regular Ga-O bond near the interface of amorphous SiO2 on β-Ga2O3(010), 1.5 Å into the β-Ga2O3 from interface 1, total charge 0, reaction: Ga-O + H2 → Ga-H + H-O; r²SCAN (remark: one path at one site in one model; not checked against measurements); energy of the initial state with respect to the neutral site plus free H2 0.91 eV; apparent reaction barrier measured from the isolated neutral site and gaseous H2 2.19 eV; ΔEFS vs. neutral site + H2(g) 1.47 eV
oxygen vacancy near the a-SiO2/a-InGaZnO4 interface (model 2), 1.2 Å into the amorphous InGaZnO4 from interface 1, total charge 0, reaction: the O vacancy + H2 → 2 H on its cations; r2SCAN+rVV10 (remark: one path at one site in one model; not checked against measurements); energy of the initial state with respect to the neutral site plus free H2 0.04 eV; apparent reaction barrier measured from the isolated neutral site and gaseous H2 1.18 eV
O vacancy near the HfO2/SiO2/Si0.75Ge0.25(001) interface (Si0.75Ge0.25 strained to Si), 1.2 Å into the amorphous SiO2 from interface 1, the upper (001) face of Si0.75Ge0.25 against SiO2, total charge 0, reaction: Si-Si + H2 → Si-H + H-Si; RPBE (remark: one path at one site in one model; not checked against measurements); energy of the initial state with respect to the neutral site plus free H2 0.00 eV; apparent reaction barrier measured from the isolated neutral site and gaseous H2 2.20 eV; ΔEFS vs. neutral site + H2(g) -0.32 eV
non-defect Ga-O bond near the interface of a-InGa3Zn2O8 covered by a-HfO2, 1.6 Å into the amorphous InGa3Zn2O8 from interface 2, total charge 0, reaction: among the atoms of Ga-O + H2, a step that breaks Ga-O, In-O, In-O, Hf-O, Hf-H and H-H and forms In-H, O-Hf and O-H; HSE06 (remark: one path at one site in one model; the reactants have a lower arrangement; not checked against measurements); energy of the initial state with respect to the neutral site plus free H2 0.92 eV
vacant oxygen site near the boundary between amorphous Al2O3 and the (-201) face of β-phase Ga2O3, 0.7 Å into the amorphous Al2O3 from interface 2, total charge 0, reaction: the O vacancy + H2 → 2 H on its cations; r²SCAN (remark: one path at one site in one model; not checked against measurements); energy of the initial state with respect to the neutral site plus free H2 1.65 eV; apparent reaction barrier measured from the isolated neutral site and gaseous H2 1.90 eV; ΔEFS vs. neutral site + H2(g) 0.11 eV
O vacancy near the interface of SiO2 on Si0.75Ge0.25(001) strained to Si, 0.9 Å into the Si0.75Ge0.25 from interface 1, total charge 0, reaction: Si-Si + H2 → Si-H + H-Si; r²SCAN (remark: one path at one site in one model; the reactants have a lower arrangement; not checked against measurements); energy of the initial state with respect to the neutral site plus free H2 0.18 eV
oxygen vacancy near the a-Al2O3/a-In3GaZn2O8 interface, 5.1 Å into the amorphous Al2O3 from interface 2, total charge 0, reaction: the O vacancy + H2 → 2 H on its cations; HSE06 (remark: one path at one site in one model; not checked against measurements); energy of the initial state with respect to the neutral site plus free H2 0.82 eV; apparent reaction barrier measured from the isolated neutral site and gaseous H2 1.75 eV; ΔEFS vs. neutral site + H2(g) 0.14 eV
V_O near the a-Al2O3/bixbyite-In2O3(001) interface, 1.1 Å into the amorphous Al2O3 from interface 2, total charge 0, reaction: the O vacancy + H2 → 2 H on its cations; HSE06 (remark: one path at one site in one model; an end point may not be fully relaxed; may include a change elsewhere in the stack; not checked against measurements); energy of the initial state with respect to the neutral site plus free H2 0.74 eV; ΔEFS vs. neutral site + H2(g) -0.56 eV
regular Si-O bond near the interface of HfO2/SiO2 on Si(001), 1.7 Å into the amorphous SiO2 from interface 1, the upper (001) face of Si against SiO2, total charge 0, reaction: among the atoms of Si-O + H2, a step that breaks Hf-H and H-H and forms O-H and Si-H; HSE06 (remark: one path at one site in one model; not checked against measurements); energy of the initial state with respect to the neutral site plus free H2 -0.20 eV; ΔEFS vs. neutral site + H2(g) 1.74 eV
O vacancy close to the SiO2/Al0.25Ga0.75N interface for the two polar orientations of Al0.25Ga0.75N, 1.0 Å into the amorphous SiO2 from interface 1, the metal face, (0001), of Al0.25Ga0.75N against SiO2, total charge 0, reaction: the O vacancy + H2 → 2 H on its cations; r2SCAN+rVV10 (remark: one path at one site in one model; the reactants have a lower arrangement; not checked against measurements); energy of the initial state with respect to the neutral site plus free H2 0.46 eV
regular Si-O bond near the interface of SiO2 on the polar faces of GaN, 1.3 Å into the amorphous SiO2 from interface 1, the Ga face, (0001), of GaN against SiO2, total charge 0, reaction: among the atoms of Si-O + H2, a step that breaks Ga-O and H-H and forms Ga-H and O-H; HSE06 (remark: one path at one site in one model; not checked against measurements); energy of the initial state with respect to the neutral site plus free H2 0.06 eV; ΔEFS vs. neutral site + H2(g) 0.17 eV
a regular Al-O bond near the interface of amorphous Al2O3 on amorphous InGa3Zn2O8, 0.8 Å into the amorphous Al2O3 from interface 2, total charge 0, reaction: Al-O + H2 → Al-H + H-O; HSE06 (remark: one path at one site in one model; not checked against measurements); energy of the initial state with respect to the neutral site plus free H2 1.03 eV; apparent reaction barrier measured from the isolated neutral site and gaseous H2 1.34 eV; ΔEFS vs. neutral site + H2(g) 1.15 eV